Simulation summary

formula, symmetry, system, method, ΔE for the lowest-energy Mn↔Si site swap [eV]
GaMnSi, I4/mmm, elements: Mn and Si, r²SCAN, 2.00